DFT results

We ran r²SCAN with HSE06 band edges on a Se atom occupying an As lattice site in MgAs4 in P41212, tetragonal (site multiplicity 8, Wyckoff letter b, coordinates 0.02, 0.9, 0.13) and found that its transition level ε(0/1+) measured from the VBM is 1.02 eV, its transition level ε(0/1+) measured down from the CBM is 0.45 eV, its transition level ε(1−/0) measured from the VBM is 1.36 eV and its transition level ε(1−/0) measured down from the CBM is 0.11 eV.